Simulation summary

Calculations on a surface Ru atom (bonded to 9 Ru, and to As of the adsorbate; 1.2 Å below the adsorbate-free surface's top heavy atom) beside intact adsorbed AsH3 on (0001) face of ruthenium with 25% of its hcp hollows filled by oxygen in a 2×2 superstructure (coverage 0.99 per nm²) with r2SCAN on r2SCAN+rVV10 geometries (remark: at best metastable, as a reacted form is lower) yield a Ru Bader charge (ground state) of -0.06 e and a QTAIM charge of Ru in the presence of the core hole, including the hole's charge of -0.35 e.